First-principles data

Sc4TiO4Se4 (C2/m)
functional: r2SCAN meta-GGA
electron effective mass along the b axis: 0.11 m_e
me* (11° from a*): 0.66 m_e
electron m* at 11° relative to the c axis: 5.8 m_e

Ni3K2S4 (Fmmm)
functional: r2SCAN meta-GGA
effective electron mass in the a direction: 0.80 m_e
effective electron mass in the c direction: 1.2 m_e
electron effective mass along the b axis: 2.2 m_e

Sc3TlK2F12 (R-3m)
functional: r2SCAN meta-GGA
effective mass of conduction electrons within the a–b plane: 5.2 m_e

BaK2GeSe4 (I-42m)
functional: r²SCAN+rVV10
effective mass of conduction electrons within the a–b plane: 0.60 m_e
effective electron mass in the c direction: 0.41 m_e

Zn2GdPrAs2O2 (P4mm)
functional: r2SCAN meta-GGA
effective mass of conduction electrons within the a–b plane: 0.20 m_e
effective electron mass in the c direction: 1.1 m_e

BaLi2GeTe4 (I-42m)
functional: r²SCAN+rVV10
effective mass of conduction electrons within the a–b plane: 0.34 m_e
effective electron mass in the c direction: 0.28 m_e

HoOHS (P2_1/m)
functional: r2SCAN meta-GGA
electron effective mass along the b axis: 0.85 m_e
electron m* at 7° relative to the c axis: 1.1 m_e
me* (7° from a*): 1.4 m_e

LaAg(CO3)2 (C2/c)
functional: r2SCAN meta-GGA
effective electron mass at 16° to the [101] direction: 0.62 m_e
electron effective mass along the b axis: 0.95 m_e
effective electron mass at 3° to the [10−1] direction: 1.1 m_e